Simulation summary

formula & space group & method & result \\
\hline
Sc₅Si₂Sb₂ & No. 64 & r²SCAN & mean Bader basin volume (Sc) 12.1 Å³; mean Bader basin volume (Si) 28.5 Å³; mean Bader basin volume (Sb) 37.9 Å³ \\
C₇H₆ClNO₄S & No. 2 & r2SCAN+rVV10 & elastic constant (C24) 3.1 GPa; elastic constant (C25) -0.3 GPa; elastic constant (C26) 6.2 GPa; elastic constant (C34) 2.5 GPa; elastic constant (C35) -2.0 GPa; elastic constant (C36) -1.0 GPa \\
C₄H₁₀CoKN₂O₇ & No. 13 & r2SCAN+U+rVV10 & hole mass (at 17° from the normal to the bc plane) 3.3 m_e; hole mass (along b) 4.5 m_e; hole mass (at 17° from c) 23 m_e \\
KGaI4 & P21/c & r2SCAN + spin-orbit coupling & valence spin splitting 0.00 meV; valence spin splitting coefficient α 0.00 eV Å; conduction spin splitting 0.00 meV; conduction spin splitting coefficient α 0.00 eV Å \\
Ru₃Y₂Ge₅ & No. 72 & r²SCAN & reflectance (450 nm) 44 %; reflectance (550 nm) 45 %; reflectance (633 nm) 43 %; reflectance (650 nm) 44 % \\
Cu₄Ca₃Sb₄ & No. 164 & r²SCAN & plasma frequency 3.13 eV; rms Fermi velocity 5.41 ×10⁵ m/s; resistivity times mean free path 28.7 ×10⁻¹⁶ Ω m²; lowest plasma frequency 1.01 eV; highest plasma frequency 3.77 eV; resistivity times mean free path along best axis 20.0 ×10⁻¹⁶ Ω m² \\
ordered In₂.₅Ga₀.₅Bi & No. 55 & r2SCAN+rVV10 & interband ε2 (3 eV) 8.9; interband ε2 (5 eV) 1.7 \\
Sn₂AlGaSr₃ & No. 44 & r²SCAN & states at the Fermi level 0.28 per eV per atom \\